Calculations on LuN (space group Fm-3m, no. 225) with PBE0 yield a cell parameter a of 4.758 Å. When it is measured, a = 4.766 Å (rock-salt).